Q: What does harmonic transition-state theory on optB88-vdW//rev-vdW-DF2 give for the reaction Ti(N(CH3)2)2Cl2* → Ti(N(CH3)2)Cl2* + N(CH3)2* on Al-terminated γ-TiAl(110) precovered with 7.3 Cl per nm² (A = 1.37 nm²) (remark: the same calculation in rev-vdW-DF2 missed its lab check on clean surfaces' barriers; the layer has a lower arrangement that the search missed; the surface itself rearranges; counts from the reactant's rearranged layer; the top may be too high, as its layer is in a higher form than the reactant's; the search may have missed a lower arrangement of the layer; may include a further rebuilding of the surface; the layer is metastable; any barrier to entering the layer is left out; may be too fast, as any rise to the separated fragments isn't counted)?
A: The log10 of the reaction probability per collision from the gas (300 °C, if the layer doesn't block it) is -7.7.

Q: What does r2SCAN on HSE06 geometries give for Ti on Al's site next to interstitial H in wurtzite AlN [P63mc] (charge -2, spin 1, about Cs symmetry, nucleus: Al with 4 N at 1.84 to 1.93 Å, 3.04 Å from the atom with the most spin, mean of 2 alike)?
A: The quadrupole coupling eQVzz/h of ²⁷Al is -5.89 MHz and the net spin on the atom (in its Voronoi cell) is 0.032 electrons.